RbKUBr₆ (P3̄1c) by r²SCAN+U shifted to the HSE06 gap => direct-transition absorption onset at α = 1 × 10⁴ cm⁻¹ 4.00 eV, calculated absorption onset relative to the band gap 0.82 eV, direct-transition absorption onset at α = 10 × 10⁴ cm⁻¹ 4.16 eV, α at 589 nm (direct transitions only) 0.00 per μm, maximum theoretical PV efficiency for a 0.5-micrometer-thick absorber (direct absorption only) 0.3 %
C11H15CuN3O5 (P-1) by r²SCAN+rVV10 shifted to the HSE06 gap => direct-transition absorption onset at α = 1 × 10⁴ cm⁻¹ 4.22 eV, calculated absorption onset relative to the band gap 0.80 eV, direct-transition absorption onset at α = 10 × 10⁴ cm⁻¹ 4.26 eV, α at 589 nm (direct transitions only) 0.00 per μm, maximum theoretical PV efficiency for a 0.5-micrometer-thick absorber (direct absorption only) 0.2 %
Pa₂PoO₇ (R3̄m) by r²SCAN shifted to the HSE06 gap => direct-transition absorption onset at α = 1 × 10⁴ cm⁻¹ 4.63 eV, calculated absorption onset relative to the band gap 0.11 eV, direct-transition absorption onset at α = 10 × 10⁴ cm⁻¹ 4.65 eV, α at 589 nm (direct transitions only) 0.00 per μm, maximum theoretical PV efficiency for a 0.5-micrometer-thick absorber (direct absorption only) 0.0 %
NaLa3SiS7 (P63) by r²SCAN shifted to the HSE06 gap => direct-transition absorption onset at α = 1 × 10⁴ cm⁻¹ 3.50 eV, calculated absorption onset relative to the band gap 0.57 eV, direct-transition absorption onset at α = 10 × 10⁴ cm⁻¹ 3.78 eV, α at 589 nm (direct transitions only) 0.00 per μm, maximum theoretical PV efficiency for a 0.5-micrometer-thick absorber (direct absorption only) 1.9 %
Cs₂Pu₃O₈(TeO₃)₂ (P1̄) by r²SCAN shifted to the HSE06 gap => direct-transition absorption onset at α = 1 × 10⁴ cm⁻¹ 2.83 eV, calculated absorption onset relative to the band gap 0.03 eV, direct-transition absorption onset at α = 10 × 10⁴ cm⁻¹ 3.65 eV, α at 589 nm (direct transitions only) 0.00 per μm, maximum theoretical PV efficiency for a 0.5-micrometer-thick absorber (direct absorption only) 6.3 %
Cs3Tl3CdBr8 (R-3m) by r²SCAN+rVV10 shifted to the HSE06 gap => direct-transition absorption onset at α = 1 × 10⁴ cm⁻¹ 4.39 eV, calculated absorption onset relative to the band gap 0.35 eV, direct-transition absorption onset at α = 10 × 10⁴ cm⁻¹ 4.67 eV, α at 589 nm (direct transitions only) 0.00 per μm, maximum theoretical PV efficiency for a 0.5-micrometer-thick absorber (direct absorption only) 0.0 %
AuAsO₄ (I4̄) by r²SCAN shifted to the HSE06 gap => direct-transition absorption onset at α = 1 × 10⁴ cm⁻¹ 3.92 eV, calculated absorption onset relative to the band gap 0.19 eV, direct-transition absorption onset at α = 10 × 10⁴ cm⁻¹ 3.92 eV, α at 589 nm (direct transitions only) 0.00 per μm, maximum theoretical PV efficiency for a 0.5-micrometer-thick absorber (direct absorption only) 0.1 %
SrGeTeO6 (P-31c) by r²SCAN shifted to the HSE06 gap => direct-transition absorption onset at α = 1 × 10⁴ cm⁻¹ 5.52 eV, calculated absorption onset relative to the band gap 0.37 eV, direct-transition absorption onset at α = 10 × 10⁴ cm⁻¹ 5.98 eV, α at 589 nm (direct transitions only) 0.00 per μm, maximum theoretical PV efficiency for a 0.5-micrometer-thick absorber (direct absorption only) 0.0 %
MgMn₂Ge₄O₁₂ (C2) by r²SCAN+U shifted to the HSE06 gap => direct-transition absorption onset at α = 1 × 10⁴ cm⁻¹ 3.10 eV, calculated absorption onset relative to the band gap 0.37 eV, direct-transition absorption onset at α = 10 × 10⁴ cm⁻¹ 4.63 eV, α at 589 nm (direct transitions only) 0.00 per μm, maximum theoretical PV efficiency for a 0.5-micrometer-thick absorber (direct absorption only) 4.4 %
Rb₂CaV₂O₇ (P2₁/c) by r²SCAN shifted to the HSE06 gap => direct-transition absorption onset at α = 1 × 10⁴ cm⁻¹ 5.26 eV, calculated absorption onset relative to the band gap 0.11 eV, direct-transition absorption onset at α = 10 × 10⁴ cm⁻¹ 5.40 eV, α at 589 nm (direct transitions only) 0.00 per μm, maximum theoretical PV efficiency for a 0.5-micrometer-thick absorber (direct absorption only) 0.0 %
C₄H₁₀N₄Na₂O₇ (P1̄) by r²SCAN+rVV10 shifted to the HSE06 gap => direct-transition absorption onset at α = 1 × 10⁴ cm⁻¹ 4.35 eV, calculated absorption onset relative to the band gap 0.01 eV, direct-transition absorption onset at α = 10 × 10⁴ cm⁻¹ 4.38 eV, α at 589 nm (direct transitions only) 0.00 per μm, maximum theoretical PV efficiency for a 0.5-micrometer-thick absorber (direct absorption only) 0.0 %
CaHfO3 (Imma) by r²SCAN shifted to the HSE06 gap => direct-transition absorption onset at α = 1 × 10⁴ cm⁻¹ 6.13 eV, calculated absorption onset relative to the band gap 0.47 eV, direct-transition absorption onset at α = 10 × 10⁴ cm⁻¹ 6.53 eV, α at 589 nm (direct transitions only) 0.00 per μm, maximum theoretical PV efficiency for a 0.5-micrometer-thick absorber (direct absorption only) 0.0 %